Fe4PdNi5 (No. 47), (110) surface plane, 8.2 Å thick film by LDA -> near-Fermi-level density of states (DOS, window half-width ≈ 0.2 eV) 1.001 states/eV per atom, spin polarization near the Fermi level -59.73 %, largest atomic spin magnetic moment 2.849 μ_B
LaPdHg (P-62m) by PBEsol -> volume per atom 23 A^3/atom